Simulation summary

We ran PBE on β-Sn3N4 and found that its lowest zone-center optical phonon frequency (negative if imaginary) is 48.52 cm-1.

When ordered Sn0.5Si0.5O2 (C2) is calculated with PBE, the lowest zone-center optical phonon frequency (negative if imaginary) is 73.41 cm-1.

We ran PET-OMat-S (machine-learned potential) on ordered In0.8Al0.2P (R3m) and found that its lowest zone-center optical phonon frequency (negative if imaginary) is 40.02 cm-1.

When Hf5ZrN6 (C2/m) is calculated with PET-OMAD-S (machine-learned potential), the lowest zone-center optical phonon frequency (negative if imaginary) is 101.4 cm-1.

When CoNiGeSi (Pmc2_1) is calculated with PBEsol, the lowest zone-center optical phonon frequency (negative if imaginary) is 126.2 cm-1.

We ran SevenNet-0 (machine-learned potential) on MoNi (P4/mmm) (remark: doubtful: it relaxed to a cell whose proportions differ from the given one's by over 8%) and found that its lowest zone-center optical phonon frequency (negative if imaginary) is 150.1 cm-1.

When NiIn4 (Ccce) is calculated with PBE, the lowest zone-center optical phonon frequency (negative if imaginary) is 12.39 cm-1.

When ScTaGe4 (F222) is calculated with SevenNet-l3i5 (machine-learned potential), the lowest zone-center optical phonon frequency (negative if imaginary) is 100.0 cm-1.

When CoCuSi4 (R-3m) is calculated with PET-OMat-S (machine-learned potential), the lowest zone-center optical phonon frequency (negative if imaginary) is 89.82 cm-1.

When Mn2Fe2Co (Cm) is calculated with MACE-MPA-0 (machine-learned potential), the lowest zone-center optical phonon frequency (negative if imaginary) is 106.7 cm-1.

We ran rigid-ion Morse (force field) on Al4SiO8 (C2/m) and found that its lowest zone-center optical phonon frequency (negative if imaginary) is -90.43 cm-1.

When TaMoC2 (P-6m2) is calculated with LDA, the lowest zone-center optical phonon frequency (negative if imaginary) is 163.8 cm-1.

When Ga3Sc2AlN6 (P31m) is calculated with PBEsol, the lowest zone-center optical phonon frequency (negative if imaginary) is 155.5 cm-1.

We ran PBEsol on PtNiGeSi (P2_1/m) and found that its lowest zone-center optical phonon frequency (negative if imaginary) is 89.40 cm-1.

When TiVGe2 (Imm2) is calculated with PBEsol, the lowest zone-center optical phonon frequency (negative if imaginary) is 120.2 cm-1.

When NbMo2 (P-3m1) is calculated with PBEsol, the lowest zone-center optical phonon frequency (negative if imaginary) is 102.2 cm-1.

We ran PBE on Fe3Co2Ni (P4/mmm) and found that its lowest zone-center optical phonon frequency (negative if imaginary) is 137.3 cm-1.

When Mo3CrN4 (P-3m1) is calculated with PBE (remark: doubtful), the lowest zone-center optical phonon frequency (negative if imaginary) is 126.6 cm-1.

We ran MACE-MPA-0 (machine-learned potential) on ordered PbSe0.2Te0.8 (R-3m) and found that its lowest zone-center optical phonon frequency (negative if imaginary) is 24.49 cm-1.

When CaGeSi (R3m) is calculated with MACE-MPA-0 (machine-learned potential), the lowest zone-center optical phonon frequency (negative if imaginary) is 145.6 cm-1.

We ran rev-vdW-DF2 on WGeSi (I4mm) and found that its lowest zone-center optical phonon frequency (negative if imaginary) is 172.7 cm-1.

When ordered W0.5Mo0.5Si2 (C2/m) is calculated with MACE-MPA-0 (machine-learned potential), the lowest zone-center optical phonon frequency (negative if imaginary) is 150.0 cm-1.

We ran PET-OMat-S (machine-learned potential) on InGaAlP3 (Cm) and found that its lowest zone-center optical phonon frequency (negative if imaginary) is 78.00 cm-1.

When NiCuAl (Imm2) is calculated with PBE, the lowest zone-center optical phonon frequency (negative if imaginary) is 171.7 cm-1.